ScGaO3 (space group Pcca) by DFT-PBEsol => static permittivity 22.1
Si2GeS6 (space group Fdd2, orthorhombic) by DFT (r2SCAN) (remark: doubtful) => hole mass (harmonic mean over directions) 1.851 m_e
InGa3As2Sb2 (space group Amm2) by hybrid DFT (HSE06) (remark: doubtful: the gap is so narrow that the bands may be inverted) => mean electron mass 0.03 m_e
Pt5Tl (space group Cmmm) by HISS => density of states within about 0.2 eV of the Fermi level 0.531 states/eV per atom
CuNiIr (space group I4mm, tetragonal) by MS0 => density of states within about 0.2 eV of the Fermi level 1.147 states/eV per atom, mean Fermi velocity 3.017 10⁵ m/s
AgCuB2S4 (space group I-4, tetragonal) by PET-OMAD-S (machine-learned potential) => shear modulus (Hill average) 45.25 GPa, Young's modulus (Hill average) 119.5 GPa, highest zone-centre vibration of the computed cell 645.6 cm⁻¹, energy of mixing from CuBS2 and AgBS2 in the I-42d structure 28.30 meV/atom, Poisson's ratio (Hill average) 0.321, longitudinal speed of sound in a polycrystal 6.160 km/s
AuZn5 (space group P-62m) by hybrid DFT (HSE06) (remark: without LO-TO splitting) => top optical phonon 201 cm-1
PbCs2Cl5Br (space group I4mm, tetragonal) by DFT-PBEsol (remark: doubtful) => static permittivity 7.4
CaTiAu2Ge (space group I-4m2) by DFT (LDA) => density of states within about 0.2 eV of the Fermi level 0.575 states/eV per atom
AgAu5 (space group Cmmm, orthorhombic), uniaxially strained by -1% along [010] by EAM (force field) => volume 16.9 Å³/atom
VMoC (space group P2_1/m, monoclinic) by r²SCAN+SOC => volume 11.7 Å³/atom
Ga2Al3Sb2As3 (space group Cm, monoclinic) by PET-OMAD-S (machine-learned potential) => volume 25.0 Å³/atom